Simulation summary

Task: estimate the r2SCAN result for a neutral O vacancy in Sc6MoO12 (R-3) (O-rich).
Answer: defect formation energy 4.20 eV

Q: What does r2SCAN give for Sc2NiSi (P21/m)?
A: The bulk modulus is 101 GPa.

Task: estimate the HSE06 result for KCu2VS4 (Ama2, #40).
Answer: theoretical band gap 2.11 eV

Q: What does r2SCAN give for CeMnRuGe2 (I-4m2)?
A: The largest atomic moment is 3.32 μB, the magnetisation is 0.47 T, the size of the spin polarisation at Fermi level is 61 % and the lead of parallel spins over the best other order is 7 meV per magnetic atom.